PbCdSeTe (space group R3m) (in the HgCdSeTe lattice) was studied in DFT-PBE, where its electronic density of states near the Fermi level (within about 0.2 eV) equals 0.055 states/eV per atom.
rutile SnO$_2$ ((110)-plane biaxial strain: +2%) was studied in DFT (LDA), where its lowest Γ-point phonon frequency excluding acoustic modes (imaginary reported as negative) equals 116.8 cm-1.
Na$_4$TeO$_5$ (space group P-1) was studied in DFT-PBE, where its m$_e$* equals 0.44 mₑ.
RuIr$_3$O$_8$ (space group C2/m) was studied in DFT-r2SCAN, where its shortest Ir–X distance (X in the first shell) equals 1.962 Å and its largest Ir–ligand distance in the first coordination shell equals 2.007 Å.